[r2SCAN with hybrid band edges] amorphous Al0.5Hf0.5O1.07N0.46/4H-SiC insulator-semiconductor interface (remark: a learned potential made the glass): VBM of the semiconductor relative to the insulator = 0.986 eV
[r2SCAN with hybrid band edges] amorphous Al0.8Mg0.2O1.4/4H-SiC insulator-semiconductor interface (remark: a learned potential made the glass): VBM of the semiconductor relative to the insulator = 2.891 eV
[r2SCAN with HSE06 band edges] crystalline Al3W on amorphous Al2O3 with 2 O/nm² between them (remark: a learned potential made the glass; doubtful): p-type barrier height = 4.642 eV
[r2SCAN with HSE06 band edges] amorphous ZrO2–Mo3Ir interface (remark: a learned potential made the glass; doubtful): p-type barrier height = 3.865 eV
[r2SCAN with HSE06 band edges] amorphous HfO2–crystalline Pd3W interface, with 7 O/nm² at the interface (remark: a learned potential made the glass; doubtful): p-type barrier height = 1.866 eV
[r2SCAN with hybrid band edges] amorphous Ba0.8Ti0.2O1.2 on 4H-SiC (remark: a learned potential made the glass): VBM of the semiconductor relative to the insulator = 1.143 eV
[r2SCAN with HSE06 band edges] amorphous HfO2–largely disordered Mg interface, with 2 O/nm² at the interface (remark: a learned potential made the glass; doubtful): p-type barrier height = 4.581 eV
[r2SCAN with HSE06 band edges] epitaxial CaF2/Si(111) insulator-semiconductor interface (remark: doubtful; this method failed its lab check): VBM of the semiconductor relative to the insulator = 6.94 eV
[r2SCAN with HSE06 band edges] amorphous ZrO2–crystalline Ta3W interface (remark: a learned potential made the glass; doubtful): p-type barrier height = 4.12 eV
[r2SCAN with HSE06 band edges] amorphous Al2O3–crystalline Cr interface, with 2 O/nm² at the interface (remark: a learned potential made the glass; doubtful): p-type barrier height = 4.015 eV
[r2SCAN with hybrid band edges] amorphous La0.8Mg0.2O1.02N0.25/GaN insulator-semiconductor interface (remark: a learned potential made the glass): VBM of the semiconductor relative to the insulator = -0.615 eV
[r2SCAN+rVV10 with HSE06 band edges] orthorhombic BiF3(010) contacted by cubic TiW(100) [bcc (100)] (remark: this method failed a lab check: a barrier's change between two metals on one substrate): p-type barrier height = 4.66 eV
[r2SCAN with HSE06 band edges] crystalline MoTiC2 on amorphous ZrO2 with 4.5 O/nm² between them (remark: a learned potential made the glass; doubtful): p-type barrier height = 4.06 eV
[r2SCAN with HSE06 band edges] amorphous ZrO2–crystalline ZrN interface, with 7 O/nm² at the interface (remark: a learned potential made the glass; doubtful): p-type barrier height = 3.437 eV
[r2SCAN with HSE06 band edges] amorphous HfSiO4–Al3Ni interface (remark: a learned potential made the glass; doubtful): p-type barrier height = 4.75 eV
[r2SCAN with HSE06 band edges] amorphous Al2O3–largely disordered Mg3Pt interface, with 2 O/nm² at the interface (remark: a learned potential made the glass; doubtful): p-type barrier height = 4.864 eV